First-principles data

SnSrN₂ [R-3m] / DFT-HSE06 / net magnetic moment 0.00 μB per atom
cubic potassium trichlorostannate / HSEsol / net magnetic moment 0.00 μB per atom
VTlCl₃ [Pnma] / r2SCAN+rVV10 / net magnetic moment 0.00 μB per atom
NaKSe [Pnma] / DFT-HSE06 / net magnetic moment 0.00 μB per atom